GeSi4C in P3m1, #156 by revPBE => near-Fermi-level density of states (DOS, window half-width ≈ 0.4 eV) 0.065 states/eV per atom
intermetallic AgCu2AuSn2 in I4mm, #107 by GGA-PBEsol => formation energy per atom -0.05 eV per atom
yttrium scandium indium nitride (YScInN3), (110)-oriented film, approx. thickness 10 Å, Al instead of the outermost Y by GGA-PBE => CBM depth below vacuum 3.92 eV
HfSTe in P-6m2, #187, S-site Sb, 1 out of 8 by LDA (remark: doubtful: it includes the strain energy of another functional's geometry) => substitution energy 2.24 eV
ditungsten carbide in P-31m, #162 by r²SCAN => near-Fermi-level density of states (DOS, window half-width ≈ 0.4 eV) 0.528 states/eV per atom
beryllium telluride (110) in F-43m, #216, 7.9 Å thick by GGA-PBE => ionization energy 5.30 eV
magnesium mercury zinc oxide (Mg2HgZnO4) in Amm2, #38, neutral Zn on the Hg site, supercell of 32 atoms by r²SCAN => average outward displacement of the defect's nearest neighbors -0.237 Å, maximum atomic displacement in the host lattice 0.246 Å
Cd2SSe in P-4m2, #115, Se-site P, 1 out of 8 by r²SCAN => calculated widest gap in the density of states around E_F 1.128 eV, calculated HOMO-LUMO gap 0.000 eV
cubic aluminum nitride (110) in F-43m, #216, 15.5 Å thick by PBE0@PBE => CBM depth below vacuum 2.17 eV; vs measured: AlN (phase not stated): electron affinity 1.9 eV (clean surface, approximate)
hafnium zirconium selenide (HfZrSe4) in P2/c, #13 by r2SCAN+D3(BJ) => V/N 25.3 Å³ per atom
titanium tantalum aluminum carbide (Ti3Ta3Al2C4) in P3m1, #156 by r²SCAN => formation energy per atom -0.81 eV per atom
zirconium molybdenum nitride (ZrMoN2) in P-6m2, #187 by GGA-PBE => near-Fermi-level density of states (DOS, window half-width ≈ 0.2 eV) 0.430 states/eV per atom, mean Fermi velocity ⟨v_F⟩ 4.472 10⁵ m/s, modulus of rigidity (Hill average) 69.08 GPa, VRH Young's modulus 189.1 GPa, C11 325.7 GPa, C12 253.5 GPa